First-principles data

MACE-MPA-0 (machine-learned potential) predicts that TiTaSi₄ in F222, no. 22 has a formation energy per atom of -0.51 eV/atom.

DFT-LDA gives SrPbSn₂O₆ in P4/mmm, no. 123 a formation energy per atom of -2.18 eV/atom.